Simulation summary

rev-vdW-DF2 run on SiIOCH(CH3)2 adsorbed on Si/Ti-terminated Ti5Si3(0001) (remark: the program warned about an electronic state) finished: r(Si–I) within the adsorbate = 2.65 Å
r²SCAN on HSE06 geometries run on monoclinic HfO2 in P21/c, Y on Hf's site next to Y on Hf's site, charge -1, spin 1/2, about C1 symmetry, nucleus: O with 2 Hf at 2.00 to 2.09 Å and 1 Y at 2.17 Å, 2.82 Å from the atom with the most spin (remark: a lower, rearranged state exists; in a test radical the isotropic part was over 25% off the all-electron value) finished: ¹⁷O hyperfine coupling (A_xx + A_yy + A_zz)/3 = -7.80 MHz, anisotropic ¹⁷O hyperfine coupling constant b (A∥ = a + 2b) = -6.93 MHz
r²SCAN+rVV10 run on clean C54 TiSi2(001) surface, surface Si atom (bonded to 4 Ti, and to Hf of the adsorbate; 0.1 Å above the adsorbate-free surface's top heavy atom) beside intact adsorbed HfCp(NMe2)3, coverage 0.64 per nm² (remark: the thin slab distorts; the surface is metastable, as it has a lower form; partly dissociated, with a bond stretched by over 18%; at best metastable, as a reacted form is lower) finished: smallest bond length d(Si–Ti) = 2.62 Å, d_max(Si–Ti) = 2.80 Å, substrate–adsorbate bond distance d(Si–Hf) = 2.99 Å
PBEsol ΔSCF on r²SCAN+rVV10 geometries run on F-terminated amorphous Al2O3 (7.2 F nm⁻²), surface Al atom (bonded to 4 O and F, and to O of the adsorbate; 1.7 Å below the adsorbate-free surface's top heavy atom) beside intact adsorbed hexafluoroacetylacetone (enol), coverage 0.90 per nm² (remark: its lab check passed, but had no case like this; one small patch, and a learned potential made the glass; the surface is metastable, as it has a lower form) finished: Al 2p3/2 relative binding energy (substrate line set to zero) = 0.66 eV
RPBE//rev-vdW-DF2 run on reaction 2 [AlH(CH3)2]2(g) + 1/3 [CuI]3(g) → CuAl(s) + 2 Al(CH3)3(g) + Al(CH3)2I(g) + 2 H2(g) (remark: this method missed its lab check, putting depositions too far uphill) finished: electronic energy change of the reaction, ΔE = -0.05 eV, reaction free energy at 200 °C with each gas at 1 bar = -1.96 eV, reaction free energy at 300 °C with each gas at 1 bar = -2.32 eV, reaction free energy at 400 °C with each gas at 1 bar = -2.69 eV
ωB97M-V//r²SCAN+rVV10 run on amorphous SiO2 surface with an F coverage of 4.1 nm⁻², ligand transfer F* + Ga(NMe2)3 → NMe2* + GaF(NMe2)2, which hands NMe2 to a top Si atom (originally bonded to 3 O and 1 F), 1.45 nm² cell (remark: not checked against measurements; one patch of a glass that a learned potential made; the surface is metastable, as it has a lower form) finished: binding energy of the reactant on the surface before reaction (negative if bound) = -1.30 eV
r²SCAN on r²SCAN+rVV10 geometries run on bare θ-TaN(0001), ending in Ta, O atom (in CH3O; bonded to C, and to 3 Ta of the surface) of reacted MeOH (split into CH3O (on Ta) and H (on Ta)), coverage 1.12 per nm² (remark: the surface is metastable, as it has a lower form; other products may be lower) finished: ground-state Bader charge of O = -1.25 e, Bader charge of O with the core hole (hole charge included) = -0.79 e, Bader electrons gained by the adsorbate upon core-hole creation (overestimates the charge transfer) = 0.42
r²SCAN-D4/SMD//B3LYP-D4 run on the aqueous cleavage of the W-O bond of WO2(OH)-OWO2OH (a cluster model of WO3) by H3PO4, 6 further explicit waters, etchant at 1 mol/L, a path on which the metal first binds the new group (remark: this method missed its lab check; the vibrations don't confirm a saddle; the metal has fewer neighbors than in many solids, so may react far more easily than its film; the metal may hold too few waters; ωB97M-V's barriers on metals are below measured ones; forms with a further bridge, which can be much lower, were left out) finished: activation free energy at 25 °C (largest rise from the reactants or any earlier minimum) = 39.1 kJ mol⁻¹, log10(k_Eyring/s⁻¹) per bond at 25 °C with 1 mol/L etchant = 5.9
r²SCAN on HSE06 geometries run on rutile TiO2 in P42/mnm, Rh on Ti's site, charge +1, spin 1, about Cs symmetry, nucleus: O with 1 Rh at 1.82 Å and 2 Ti at 2.15 to 2.16 Å, 1.82 Å from the atom with the most spin (remark: in a test radical the isotropic part was over 25% off the all-electron value) finished: ¹⁷O hyperfine coupling (A_xx + A_yy + A_zz)/3 = -22.1 MHz, anisotropic ¹⁷O hyperfine coupling constant b (A∥ = a + 2b) = -16.9 MHz
r²SCAN run on amorphous InGaZnO4 generated with a cooling rate of 3 K/ps, In atom (bonded to 6 O; to 7 O without the defect; 2.69 Å from the defect) at an O vacancy (charge +2; the missing O was bonded to 2 In and 1 Ga; nearest metals In at 2.0 Å, Ga at 2.1 Å, Ga at 2.5 Å, In at 2.7 Å and Ga at 3.3 Å) (remark: not checked against measurements; a learned potential made the glass; without the cell's charged background, about 0.2 eV higher per unit of positive charge; with the core hole its sign may differ) finished: initial-state indium 1s core-electron binding energy minus its mean value in the film without defects = 0.44 eV, defect-induced initial-state shift in the In 1s binding energy of the same atom = -0.04 eV
rev-vdW-DF2 run on the reaction Rh(acac)(cod)* → Rh(cyclo[CCH2CH2CHCHCH2CH2CH])(acac)* + H* on Rh(211) precovered with 5.6 CH3 per nm², 1.78 nm² cell, acac: acetylacetonate, cod: 1,5-cyclooctadiene (remark: this method missed its lab check on clean surfaces' barriers) finished: forward activation barrier from the adsorbed reactant = 0.40 eV, transition-state level on the energy profile, with the gas-phase reactant as zero = -0.58 eV
r²SCAN+rVV10 run on diamond(100)-(2×1), with one H on each dimer atom, etch step (*C)2(*CH)CH + H2O(g) → (*C)(*CH)CH(OH) + *CH (H2O breaking the C-C back bond), 1.01 nm² cell finished: C-O distance at the transition state (a bond that the reaction forms) = 2.17 Å, C-H distance at the transition state (a bond that the reaction forms) = 1.14 Å, scissile O–H bond length in the transition structure = 1.88 Å, scissile C–C bond length in the transition-state geometry = 2.31 Å, lower bound for the imaginary wavenumber at the transition state = 384 cm^-1
RPBE//rev-vdW-DF2 run on the reaction Ni(Me-amd)* → Ni(CH3NC(CH3)NCH2)* + H* on Ni/Si-terminated NiSi(010) (axes b < a < c), Me-amd: N,N'-dimethylacetamidinate finished: forward activation barrier from the adsorbed reactant = 1.35 eV
transition-state theory on r²SCAN+rVV10 run on vitreous TiSi2O6, reaction Si-O + H2O → Si-OH + H-O of one molecule with one Si-O bond, at one 1.61 Å bond picked as typical, with the attacked Si bonded to 4 O, and the leaving O to 1 Si and 1 Ti at an angle of 139° to the bond (remark: not checked against measurements; a learned potential made the glass; other bonds change too; the search is unsure in glasses with a metal; the attacked bond doesn't fully break; a higher saddle may lie on the way; counted from a lower form of the glass; no tunnelling or back reaction) finished: log10 of the reaction rate per bond in s⁻¹ at 400 °C, in equilibrium with the gas at 1 bar = -2.0, log10 of the reaction rate per bond in s⁻¹ at 900 °C, in equilibrium with the gas at 1 bar = 1.0
HSE06 on r²SCAN geometries run on indium gallium oxide (amorphous, 1 In per 1 Ga), Ga atom (bonded to 4 O; 1.94 Å from the defect) at an O vacancy (charge +2; the missing O was bonded to 1 In and 2 Ga; nearest metals Ga at 1.9 Å, Ga at 2.1 Å, In at 2.4 Å, In at 3.4 Å and In at 3.6 Å) (remark: such values missed their lab check; a learned potential made the glass) finished: ⁷¹Ga quadrupole coupling constant (C_Q) = 16.6 MHz
LAK on r²SCAN geometries run on amorphous In-Ga-Zn oxide (In:Ga:Zn = 2:1:3), In atom (bonded to 6 O at 2.08 to 2.48 Å), defect-free, quenched sample 6 (remark: such values missed their lab check, which had only other elements; a learned potential made the glass) finished: QCC C_Q for In-115 = -206 MHz
rev-vdW-DF2 run on adlayer of atomic Cl on Al/Cu-terminated θ-CuAl2(101), 1.41 nm² cell (remark: the surface itself rearranges; at best metastable in rev-vdW-DF2; may be far too high, as forms that rebuild the surface were set aside) finished: work function Φ at 11.4 nm⁻² = 5.39 eV, mean net charge per adsorbate from Bader analysis, coverage 11.4 per nm² = -0.76 e
r²SCAN run on amorphous InGaZnO_x (In/Ga/Zn molar ratio 1/2/1), H atom (neighbours Ga at 1.63 Å (which has 3 O), In at 2.29 Å (4 O), In at 2.31 Å (5 O); nearest O at 2.56 and 2.62 Å) at an O vacancy holding one H (charge 0; as H on metal; the missing O was bonded to 2 In and 1 Ga; nearest metals Ga at 2.0 Å, In at 2.1 Å, In at 2.2 Å, In at 3.2 Å and Zn at 3.3 Å) (remark: not checked against measurements; a learned potential made the glass; it may ionize in a larger cell; this form is never the stable one in HSE06) finished: one-third of the trace of the ¹H hyperfine tensor = 43 MHz, principal ¹H hyperfine coupling constant of least magnitude = 35.3 MHz, intermediate-magnitude principal value of the ¹H hyperfine tensor = 35.6 MHz, largest-magnitude principal value of the ¹H hyperfine tensor = 58.3 MHz
r²SCAN+rVV10 run on a shorted capacitor of polar (Pca21) Hf0.5Zr0.5O2 (001) between W(110) electrodes, 8 cation planes thick, ordered alloy, bcc W strained to fit the film, abrupt single-domain model, polarization counted from cubic fluorite, with Ta in place of the metal of the electrode's first plane at its top interface, polarized toward the top interface (remark: not checked against measurements) finished: shift of the electron Schottky barrier at the upper interface relative to the unmodified interface = -0.63 eV
r²SCAN+rVV10 run on tetragonal (P42/nmc) HfO2 with Mg on 6.25% of the cation sites and compensating vacancies on 3.12% of the O sites, clamped to the polar phase's (001) plane at -2% biaxial strain, in its own lowest orientation, one quasi-random Hf30Mg2O62 cell (remark: this method missed its lab check; the tetragonal cell is distorted, and is tetragonal only on average) finished: mean static k value at fixed strain = 28.8, out-of-plane static k value at fixed strain (4-fold axis perpendicular to the film plane) = 19.2, smallest principal component of the clamped static dielectric tensor = 19.1, intermediate principal clamped static permittivity ε^S = 31.0, highest principal static k value at fixed strain = 36.2
r²SCAN+rVV10 run on β-Si3N4(0001) surface terminated with 6.0 NH2 and 6.0 NH per nm², band of the antisymmetric N-H stretch of hydrogen-bonded NH2 bonded to Si (one mode per cell) at the reacting site after the step N-H* + Ru(EtCp)(dmpd) → N-Ru(EtCp)* + Hdmpd (dmpd = 2,4-dimethylpentadienyl), 1.5 nm² cell (remark: such values missed their lab check in r2SCAN+rVV10; the product may have lower forms; rough for a hydrogen-bonded group) finished: Morse-corrected vibrational frequency = 3396 cm^-1
rev-vdW-DF2 run on a 6-atom Mn cluster on bare MgO(100), unreacted with the surface (remark: the same calculation in r2SCAN+rVV10 missed its lab check) finished: E(heaped or upright) − E(flat-lying) = -1.35 eV
ωB97X-D3(BJ) run on transition state of the gas-phase abstraction Ir(Me-amd)(CO)2 + H → Ir(CH3NC(CH3)NCH2)(CO)2 + H2, doublet path; Me-amd: N,N'-dimethylacetamidinate finished: length of the breaking C–H bond = 1.26 Å, bond order (Mayer) of the C–H bond undergoing cleavage = 0.62, forming H–H bond length = 1.06 Å, Mayer BO (H-H, forming) = 0.36
rev-vdW-DF2 run on the reaction ZrHBr3* + H* → ZrBr3* + H2* on Al-terminated D023-ZrAl3(110) (remark: this method puts whole depositions too far uphill) finished: reaction energy with each species adsorbed separately = 1.02 eV